First-principles data

hydroxylated α-Al2O3(0001), with 15.3 bridging OH per nm², Si atom (in Cl2Si; bonded to 2 Cl, and to 3 O of the surface) of the adsorbed product of the step O-H* + O-SiCl3* → (O)2SiCl2* + HCl (earlier: SiCl4 binds at O-H and loses Cl as HCl), coverage 0.73 per nm² by r2SCAN on r2SCAN+rVV10 geometries (remark: the product may have lower forms) -> ground-state QTAIM charge of Si 3.06 e, Bader charge of Si with the core hole (hole charge included) 2.78 e, number of electrons gained by the adsorbate on core-hole formation from Bader analysis, which overestimates the charge transfer 0.59
tantalum(IV) carbide in No. 225, He diffusing interstitially, helium pressure of 1 bar, dilute limit assumed, ignoring compound formation by RPBE + harmonic transition-state theory on rescaled r2SCAN geometries and vibrations (remark: not checked against measurements; the barrier differs much at the rougher settings that chose the path) -> common logarithm of the permeability coefficient in atoms per metre per second at 100 °C -75.6, common logarithm of the permeability coefficient in atoms per metre per second at 400 °C -34.6, common logarithm of the permeability coefficient in atoms per metre per second at 800 °C -15.7
hexagonal lanthanum sesquioxide in No. 164, defect pair of an O-site vacancy and F at the O position, charge -3, spin 1, on the O site with 6 La at a mean 2.73 Å and the O site with 4 La at a mean 2.39 Å, about C1 symmetry, nucleus: La with 5 O at 2.36 to 3.12 Å and 1 F at 2.94 Å, 3.84 Å from the atom with the most spin by HSE06 hybrid DFT (remark: hardly checked against measurements for such a metal; the ground state is unsure; the orbital term is left out, and may be large; the isotropic part lacks core polarization) -> eigenvalue of the ¹³⁹La hyperfine interaction tensor with the smallest absolute value 42.4 MHz, lanthanum-139 principal hyperfine constant A_2 (second largest in magnitude) 54.4 MHz, principal ¹³⁹La hyperfine coupling of largest magnitude 69.0 MHz
lateral S transport along the coincidence interface of the (111) face of Ir with the Si-terminated (111) face of 3C-SiC, 4:3 heterointerface supercell, azimuthal angle 30°, misfit strain of 1.9% and 1.9% accommodated in SiC by RPBE (remark: the same calculation in r2SCAN missed its lab check; an idealized interface) -> Q ∥ [-101] (incl. any defect formation) 2.41 eV, Q ∥ [1-21] (incl. any defect formation) 2.41 eV, change in diffusion activation energy from bulk to boundary (direction of lowest activation energy) -0.21 eV, activation energy in the easiest direction minus the bulk value, plus the segregation energy -1.29 eV